Simulation summary

1. orthorhombic Nb<sub>5</sub>Cr (Cmmm), -1.2% isotropic strain within the (010) plane: SevenNet-l3i5 (machine-learned potential) cell volume per atom 17.3 Å^3/atom
2. hexagonal Rh<sub>3</sub>Sb (P6<sub>3</sub>/mmc): PBEsol wavenumber of the lowest-lying optical phonon at the Brillouin zone centre (negative if imaginary) -61.23 cm-1
3. cubic AlPb<sub>3</sub> (Pm-3m): PET-OMAD-S (machine-learned potential) cell volume per atom 27.6 Å^3/atom
4. tetragonal TiPtPdZn (I-4m2): HSE06 density of states N(E) averaged over approximately E<sub>F</sub> ± 0.2 eV 0.111 states/eV per atom
5. CaCuTeF (P4/nmm): PBEsol+SOC Debye temperature from elastic wave velocities 217.3 K
6. monoclinic MgVBr<sub>4</sub> (P2/m): SCAN0 calculated energy gap 5.62 eV
7. tetragonal LaRhGa<sub>5</sub> (P4/mmm): HSE06 density of states N(E) averaged over approximately E<sub>F</sub> ± 0.2 eV 0.275 states/eV per atom
8. Ba2Au3Ga (Pmm2): HSE06 K<sub>0</sub> 44 GPa